First-principles data

WCo2Ni (P4/mmm) / PBEsol / bulk modulus: 297 GPa
AgInSn (P42/mmc) / MS-B86bl / volume per atom: 24.6 Å3/atom
In2GaAlAs4 (P3m1) / LDA / volume per atom: 24.8 Å3/atom
Cu3Ge (Pm-3m) / r2SCAN (remark: without LO-TO splitting) / top zone-centre optical mode: 219 cm-1
ScZn2In (P4/mmm) / PBEsol (remark: without LO-TO splitting) / top zone-centre optical mode: 243 cm-1
BaLaCuO4 (I4mm), +3% (001) biaxial strain, out-of-plane dimension fixed / HSE06 (remark: doubtful: it relaxed to a cell whose proportions differ from the given one's by over 8%) / calculated energy gap: 0.00 eV
MgPbSi2Sb4 (I-4) / AM05 (remark: doubtful: it relaxed to a cell whose proportions differ from the given one's by over 8%) / density of states within about 0.2 eV of the Fermi energy: 0.159 states/eV per atom
Ba3CaS4 (P4/mmm) / r2SCAN / calculated energy gap: 2.49 eV
Mg3Zn2S3Se2 (R3m), -2.25% strain along the [1-100] axis, no transverse cell relaxation / r2SCAN / frequency of the lowest Γ-point optical mode (negative values denote imaginary frequencies): 33.69 cm-1
Cu2GeTe3 (Imm2), (010) plane strained biaxially by +2% / r2SCAN / density of states within about 0.2 eV of the Fermi energy: 0.189 states/eV per atom / total energy per atom referenced to zero strain: 7.049 meV/atom / average in-plane stress (tensile positive): 2.022 GPa
MgCd2Te3 (Cc) / PBEsol / calculated direct band gap: 1.211 eV
Bi4SeS3Te2 (Pm) / HSE06+D3(BJ) / ΔHf: -0.35 eV atom⁻¹